Simulation summary

formula	case	functional	remark	log10 of the net rate per site in s⁻¹ at 150 °C, ignoring competing reactions	log10 of the net rate per site in s⁻¹ at 250 °C, ignoring competing reactions	log10 of the net rate per site in s⁻¹ at 350 °C, ignoring competing reactions
bare W(110)	reaction [S]* + Ru(tmm)(CO)3 → [S]Ru(tmm)(CO)2* + CO (Ru(tmm)(CO)3 = tricarbonyl(trimethylenemethane)ruthenium) at a full inhibitor layer of butanethiol (bound by BuSH → C4H9* + S* + ½ H2; 2.7 per nm²), less one molecule per cell,, 1.48 nm² cell, gas at 10 Pa	transition-state theory on rev-vdW-DF2//r2SCAN+rVV10	not checked against measurements; a lower path may exist; an upper limit; assumes that the by-product leaves freely; from a constrained structure, not a true saddle; other bonds change too; the final products' energy is unknown; the top may be a constrained point on the way into the layer; with estimated vibrations	-24.4	-17.1	-12.2